Compound; Symmetry; Method; ⟨q_Bader⟩(Y) [e]; ⟨q_Bader⟩(Al) [e]
Y5Al4; C2/m, monoclinic; r2SCAN meta-GGA; 1.39; -1.74